When hexagonal Sr4Zn3F14 (space group No. 189) is calculated with r2SCAN + spin-orbit coupling, the r²SCAN energy gap with spin-orbit interaction is 5.64 eV.

We ran DFT (r2SCAN) on trigonal Y3Pt2 (space group No. 164) and found that its average QTAIM charge of Y is 1.64 e and its average QTAIM charge of Pt is -2.46 e.

We ran DFT (r2SCAN) on AgZn8Ga2 (space group C2/m) and found that its hyperbolic bandwidth is 0.00 eV and its mean imaginary part of the interband dielectric function from 800 to 2500 nm is 72.

We ran DFT (r2SCAN) on tetragonal CsKCaH4 (space group No. 107) and found that its volume is 21.6 Å³/atom.

When tetragonal Sr2LaPd2 (space group No. 127) is calculated with DFT (r2SCAN), the PDOS(E_F) of strontium 4d orbitals per eV per atom of Sr is 0.53, the PDOS(E_F) of lanthanum 5d orbitals per eV per atom of La is 1.33, the PDOS(E_F) of lanthanum 4f orbitals per eV per atom of La is 0.062 and the PDOS(E_F) of palladium 4d orbitals per eV per atom of Pd is 0.17.

We ran DFT (r2SCAN) on orthorhombic Sc6Rh5Cu (space group No. 71) and found that its unscreened intraband plasma energy is 4.18 eV, its smallest eigenvalue of the unscreened plasma frequency tensor is 3.53 eV, its energy of the lowest plasmon mode is 11.33 eV, its LSPR quality factor −ε′/ε″ (λ = 633 nm) is 0.54, its α_s (opaque sample) is 40 % and its visible light transmittance of a 10 nm film is 46 %.

We ran DFT (r2SCAN) on orthorhombic Y3Zr2Zn3 (space group No. 71) and found that its ε_1 at 633 nm is 2.7 and its imaginary relative permittivity (2nk) at 633 nm is 21.

When orthorhombic V3Mn2Al3 (space group No. 71) is calculated with DFT (r2SCAN), the unscreened intraband plasma energy is 3.46 eV, the smallest eigenvalue of the unscreened plasma frequency tensor is 2.04 eV, the energy of the lowest plasmon mode is 17.81 eV, the α_s (opaque sample) is 46 %, the visible light transmittance of a 10 nm film is 21 % and the hyperbolic bandwidth is 0.00 eV.

We ran DFT (r2SCAN) on BaCa2LaPd (space group P4/mmm) and found that its Drude plasma frequency is 2.32 eV, its root-mean-square Fermi velocity is 3.33 ×10⁵ m/s, its ρ_0λ product is 32.4 ×10⁻¹⁶ Ω m², its minimum plasma frequency is 2.06 eV, its largest principal value of ω_p is 2.76 eV and its ρλ along the most favorable axis is 23.5 ×10⁻¹⁶ Ω m².

When monoclinic Sr3LaCo2Ta2O12 (space group No. 6) is calculated with hybrid DFT (HSE06), the magnitude of the largest Co magnetic moment within atomic spheres is 3.05 μB and the magnitude of the largest O magnetic moment within atomic spheres is 0.22 μB.

We ran r2SCAN+rVV10 on BaAgSb (space group P-6m2) and found that its nearest-neighbour bond length d(Ag–Sb) is 2.79 Å, its nearest-neighbour bond length d(Ba–Sb) is 3.61 Å and its nearest-neighbour bond length d(Ba–Ag) is 3.62 Å.

We ran DFT (r2SCAN) on monoclinic V4Mo3Cr2 (space group No. 12) and found that its volume-normalised absorption cross-section of a small spherical particle in water over 400–700 nm is 9.5 μm²/μm³ and its volume-normalised absorption cross-section of a small spherical particle in water over 700–1350 nm is 3.8 μm²/μm³.